First-principles data

HSE06+BSE predicts that CSe<sub>2</sub> [P4<sub>2</sub>/mnm] has an exciton binding energy (lowest direct state) of 2.209 eV and a lowest bright exciton energy of 2.604 eV.
HSE06+BSE gives Cs<sub>2</sub>TlCl<sub>3</sub> [Immm] an exciton binding energy (lowest direct state) of 1.276 eV, a lowest bright exciton energy of 3.849 eV and a refractive index at 589 nm including excitonic effects of 1.925.